Calculated properties

rhombohedral Ba3Sn2O6 in R3c, gap: G0W0 by G0W0 from r2SCAN → theoretical lowest direct QP bandgap (G0W0, before subtracting the exciton binding energy) 3.97 eV
C2H6B2F2 in P-1, gap: G0W0 by G0W0 from r2SCAN → theoretical lowest direct QP bandgap (G0W0, before subtracting the exciton binding energy) 7.35 eV
tetragonal BeWO4 (beryllium tungstate) in I-4, gap: G0W0 by G0W0 from r2SCAN → theoretical lowest direct QP bandgap (G0W0, before subtracting the exciton binding energy) 8.22 eV
tetragonal KIn4(PF6)4Br in I4, gap: G0W0 by G0W0 from r2SCAN → theoretical lowest direct QP bandgap (G0W0, before subtracting the exciton binding energy) 7.09 eV
K3TlF6 in P21/c, gap: G0W0 by G0W0 from r2SCAN → theoretical lowest direct QP bandgap (G0W0, before subtracting the exciton binding energy) 7.91 eV
RbCaI3 in Pnma, gap: G0W0 by G0W0 from r2SCAN → theoretical lowest direct QP bandgap (G0W0, before subtracting the exciton binding energy) 6.10 eV
orthorhombic RbCdCl3 (rubidium cadmium chloride) in Pnma, gap: G0W0 by G0W0 from r2SCAN → theoretical lowest direct QP bandgap (G0W0, before subtracting the exciton binding energy) 6.54 eV
Sn(C2H6)(HF)2F2·2H2O in P1, gap: G0W0 by G0W0 from r2SCAN → theoretical lowest direct QP bandgap (G0W0, before subtracting the exciton binding energy) 8.35 eV
triclinic In3Ge(PF6)3ClF in P1, gap: G0W0 by G0W0 from r2SCAN → theoretical lowest direct QP bandgap (G0W0, before subtracting the exciton binding energy) 7.39 eV
trigonal YTiTaO6 (yttrium titanium tantalate) in P3, gap: G0W0 by G0W0 from r2SCAN → theoretical lowest direct QP bandgap (G0W0, before subtracting the exciton binding energy) 5.63 eV
Ba4YBi2SbO12 in P4/mmm by G0W0 from r2SCAN (remark: may be a smaller cell's indirect gap) → theoretical lowest direct QP bandgap (G0W0, before subtracting the exciton binding energy) 2.27 eV
PdRe2O8 in C2/c by derived from G0W0 from r2SCAN → theoretical lowest direct QP bandgap (G0W0, before subtracting the exciton binding energy) 3.28 eV